Calculated properties

Q: What does SevenNet-0 (machine-learned potential) give for cubic BaZrO3 [Pm-3m]?
A: The lowest zone-center optical phonon frequency (negative if imaginary) is 83.11 cm⁻¹.

Task: estimate the EAM (force field) result for CuCo2 [C2/m].
Answer: B0 156 GPa

Task: estimate the PBE result for an ultrathin sheet of gallium monoselenide (uniaxial strain of -1.5% in the sheet plane, transverse to the shortest primitive vector).
Answer: average nearest-neighbor distance 2.474 Å, separation of the outermost nuclei along the surface normal 4.830 Å, minimum distance from Se to its nearest neighbors 2.481 Å, longest Se bond length in the first coordination shell 2.492 Å and in-plane strain perpendicular to the loading direction 0.368 %

Q: What does CHGNet 0.3.0 (machine-learned potential) give for AgLiTa2O6 [Cmmm] (at p = 4 GPa)?
A: The cell volume per atom is 12 A^3/atom.

Task: estimate the PET-OMat-S (machine-learned potential) result for Na2CoSnO4 [C2/m] (ε_biax = +2% in the (001) plane).
Answer: cell volume per atom 12 A^3/atom

Q: What does PET-OMat-S (machine-learned potential) give for LuYFe4 [F-43m]?
A: The cell volume per atom is 15 A^3/atom.

Task: estimate the PBE result for Pb2HfRuO6 [C2/m].
Answer: ρ 9.826 g/cm3, average nearest-neighbor distance 2.139 Å, lattice parameter a 9.910 Å, lattice parameter b 5.733 Å, lattice constant c 5.766 Å and interaxial angle β in the conventional cell 125.4 °

Q: What does r2SCAN+rVV10 give for WMo3O12 [Pm] (ε_biax = +1.2% in the (001) plane)?
A: The lowest zone-center optical phonon frequency (negative if imaginary) is 49.74 cm⁻¹.

Task: estimate the PBE result for NaErS2 [R-3m].
Answer: calculated bandgap energy 0.0 eV

Task: estimate the PBE result for defect chalcopyrite mercury indium selenide.
Answer: formation energy per atom -0.6 eV per atom

Q: What does LDA give for TiMoN2 [P6_3/mmc] (at p = 16 GPa)?
A: The cell volume per atom is 9 A^3/atom.

Task: estimate the PET-OMat-S+D3(BJ) (machine-learned potential) result for MoSeTe [R3m].
Answer: elastic constant C44 18.56 GPa

Task: estimate the PBE result for Sn2GeSi [R3m].
Answer: density of electronic states g(E) within roughly 0.2 eV on either side of the Fermi level 0.192 states/eV per atom and average electron speed at the Fermi level 4.931 10⁵ m/s

Task: estimate the PBEsol result for ScVSiGe [Pmc21] (-2.4% biaxial strain in the (100) plane, other dimensions held).
Answer: average nearest-neighbor distance 2.483 Å, minimum distance from Sc to its nearest neighbors 2.530 Å and longest Sc bond length in the first coordination shell 2.782 Å

Q: What does AM05 give for BiRu2AlO6 [R3]?
A: The calculated bandgap energy is 0.0 eV.

Q: What does PBEsol give for CsCl-type ScRu (remark: without LO-TO splitting)?
A: The ω_max(Γ) is 224 cm⁻¹.